r2SCAN+rVV10 predicts that PdRhTe₄ (palladium rhodium telluride) (P2/m) has an avg. Bader charge (Pd) of -0.18 e, an avg. Bader charge (Rh) of -0.20 e and an avg. Bader charge (Te) of 0.09 e.

r2SCAN gives cesium lead fluorocarbonate (P6̄m2) an avg. Bader charge (Cs) of 0.91 e, an avg. Bader charge (Pb) of 1.51 e, an avg. Bader charge (C) of 2.32 e, an avg. Bader charge (O) of -1.30 e and an avg. Bader charge (F) of -0.83 e.

r2SCAN gives the Y-In-Al compound Y₆In₃Al (P2₁/m) an avg. Bader charge (Y) of 1.23 e, an avg. Bader charge (In) of -1.76 e and an avg. Bader charge (Al) of -2.10 e.

r2SCAN+rVV10 predicts that NaSc₃Br₈ (sodium scandium bromide) (Cmc2₁) has an avg. Bader charge (Na) of 0.87 e, an avg. Bader charge (Sc) of 1.69 e and an avg. Bader charge (Br) of -0.74 e.

r2SCAN+rVV10 gives LaYSe₃ (lanthanum yttrium selenide) (Pmmn) an avg. Bader charge (La) of 1.86 e, an avg. Bader charge (Y) of 1.94 e and an avg. Bader charge (Se) of -1.27 e.

r2SCAN predicts that the Ir-Hf-Sn compound Ir₂HfSn (P6₃/mmc) has an avg. Bader charge (Ir) of -1.31 e, an avg. Bader charge (Hf) of 1.88 e and an avg. Bader charge (Sn) of 0.74 e.

r2SCAN predicts that Ag4Zn4Ga (I4/mmm) has an avg. Bader charge (Ag) of -0.22 e, an avg. Bader charge (Zn) of 0.16 e and an avg. Bader charge (Ga) of 0.21 e.

r2SCAN+U predicts that SrYCoO₄ (strontium yttrium cobalt oxide) (Aem2) has an avg. Bader charge (Sr) of 1.58 e, an avg. Bader charge (Y) of 2.21 e, an avg. Bader charge (Co) of 1.49 e and an avg. Bader charge (O) of -1.32 e.

r2SCAN gives La6Ni3Ag (P21/m) an avg. Bader charge (La) of 0.95 e, an avg. Bader charge (Ni) of -1.43 e and an avg. Bader charge (Ag) of -1.38 e.

r2SCAN predicts that the Li-Mg compound Li₇Mg (Fm3̄m) has an avg. Bader charge (Li) of 0.83 e and an avg. Bader charge (Mg) of -5.82 e.

r2SCAN gives the Mn-Co-Zn compound MnCo₄Zn (C2/m) an avg. Bader charge (Mn) of 0.46 e, an avg. Bader charge (Co) of -0.14 e and an avg. Bader charge (Zn) of 0.09 e.

r2SCAN gives the Sc-Zr-Zn compound ScZr₁₂Zn₃ (P4/mmm) an avg. Bader charge (Sc) of 1.14 e, an avg. Bader charge (Zr) of 0.24 e and an avg. Bader charge (Zn) of -1.36 e.

r2SCAN predicts that LaIrGe₃ (lanthanum iridium germanide) (I4mm) has an avg. Bader charge (La) of 1.60 e, an avg. Bader charge (Ir) of -1.25 e and an avg. Bader charge (Ge) of -0.12 e.

r2SCAN gives the Mg-Ag-Zn compound MgAg₃Zn₂ (Cmmm) an avg. Bader charge (Mg) of 1.57 e, an avg. Bader charge (Ag) of -0.67 e and an avg. Bader charge (Zn) of 0.21 e.

r2SCAN predicts that the Ti-V-Rh compound Ti₂VRh (P4/mmm) has an avg. Bader charge (Ti) of 1.09 e, an avg. Bader charge (V) of -0.53 e and an avg. Bader charge (Rh) of -1.64 e.

r2SCAN+rVV10 gives tetragonal CsPb2Br5 (I4/mcm) an avg. Bader charge (Cs) of 0.84 e, an avg. Bader charge (Pb) of 1.20 e and an avg. Bader charge (Br) of -0.65 e.

r2SCAN predicts that PbTbCuSe₃ (lead terbium copper selenide) (Pnma) has an avg. Bader charge (Pb) of 1.07 e, an avg. Bader charge (Tb) of 1.85 e, an avg. Bader charge (Cu) of 0.30 e and an avg. Bader charge (Se) of -1.07 e.

r2SCAN predicts that YRhO₃ (yttrium rhodium oxide) (C2/c) has an avg. Bader charge (Y) of 2.24 e, an avg. Bader charge (Rh) of 1.32 e and an avg. Bader charge (O) of -1.19 e.

r2SCAN+rVV10 gives C8H6Br4 (P21/c) an avg. Bader charge (C) of -0.01 e, an avg. Bader charge (H) of 0.10 e and an avg. Bader charge (Br) of -0.11 e.

r2SCAN gives the Ba-Sr-Ga compound BaSrGa (C2/m) an avg. Bader charge (Ba) of 0.86 e, an avg. Bader charge (Sr) of 1.02 e and an avg. Bader charge (Ga) of -1.88 e.

r2SCAN gives Ga2 Ge1 S24 V12 (Imm2) an avg. Bader charge (Ga) of 1.31 e, an avg. Bader charge (Ge) of 1.36 e, an avg. Bader charge (V) of 1.49 e and an avg. Bader charge (S) of -0.91 e.

r2SCAN+rVV10 gives K₂Li₂ThSe₄ (potassium lithium thorium selenide) (C2/m) an avg. Bader charge (K) of 0.82 e, an avg. Bader charge (Li) of 0.87 e, an avg. Bader charge (Th) of 2.22 e and an avg. Bader charge (Se) of -1.40 e.

r2SCAN+rVV10 gives TlLaCl₄ (thallium lanthanum chloride) (Pnma) an avg. Bader charge (Tl) of 0.76 e, an avg. Bader charge (La) of 2.14 e and an avg. Bader charge (Cl) of -0.72 e.

r2SCAN gives As2 Cr2 H1 Na2 (I4/mmm) an avg. Bader charge (Na) of 0.82 e, an avg. Bader charge (Cr) of 0.91 e, an avg. Bader charge (As) of -1.45 e and an avg. Bader charge (H) of -0.57 e.